[r2SCAN+U] TlCuO (Cmcm): energy of formation = -0.6 eV/atom
[r2SCAN+rVV10] α-HgI2 (P42/nmc): energy of formation = -0.3 eV/atom; vs observed: formation enthalpy = -105.4 kJ/mol (red α, tetragonal)
[DFT (r2SCAN)] Ba₄CaTiNb₂O₁₂ (R3̄m): energy of formation = -3.3 eV/atom
[DFT (r2SCAN)] Hf2PbC (P63/mmc): energy of formation = -0.7 eV/atom
[optB86b-vdW] SnC₂NH₈I₃ (Pm): energy of formation = -0.3 eV/atom
[DFT (r2SCAN)] GaVO₄ (F4̄3m): energy of formation = -2.3 eV/atom
[r2SCAN+rVV10] NaLi2Al3(N3)3N3 (Pmn21): energy of formation = -0.6 eV/atom
[DFT (r2SCAN)] Ba₂Ta₅Nb₁₀O₃₂ (P1): energy of formation = -3.0 eV/atom
[DFT (r2SCAN)] Ca₂BeSiF₂ (P6₃/mmc): energy of formation = -2.3 eV/atom
[DFT (r2SCAN)] Li₂Ti₂O₃ (R3̄m): energy of formation = -2.4 eV/atom
[r2SCAN+U] LuCuO₃ (Pbcm): energy of formation = -2.3 eV/atom
[DFT-PBEsol] β-MoGe₂: energy of formation = -0.2 eV/atom
[r2SCAN+rVV10] TlGaAl2As4 (I-4): energy of formation = -0.4 eV/atom
[DFT (r2SCAN)] Rb₂Mo₃O₉(TeO₃) (P31c): energy of formation = -2.0 eV/atom
[DFT (r2SCAN)] GeSiAs₂ (Cm): energy of formation = -0.1 eV/atom
[DFT (r2SCAN)] Hf₃S (Cmcm): energy of formation = -0.8 eV/atom
[DFT (r2SCAN)] LaNiGe2Si (I4mm): energy of formation = -0.6 eV/atom
[DFT (r2SCAN)] Li2Ba3Mg2Ga8N12 (Cm): energy of formation = -0.7 eV/atom
[rev-vdW-DF2] (NS₂)(AsF₆) (C2/m): energy of formation = -1.5 eV/atom; vs observed: (NS2)(AsF6) (phase not stated): formation enthalpy = -1413.8 kJ/mol (298 K, fluorine reaction calorimetry)
[DFT (r2SCAN)] Sc₄Hf₂Si₆O₁₉N₂ (C2/m): energy of formation = -3.2 eV/atom
[DFT (r2SCAN)] Zr₃Nb₁₃ (Pm3̄m): energy of formation = 0.1 eV/atom
[DFT (r2SCAN)] BeAlAsTe (P3m1): energy of formation = -0.5 eV/atom
[DFT (r2SCAN)] Tl₂AgBrCl₂ (Pnma): energy of formation = -0.9 eV/atom
[DFT-PBEsol] Re2IrAl2 (I4/mmm): energy of formation = -0.5 eV/atom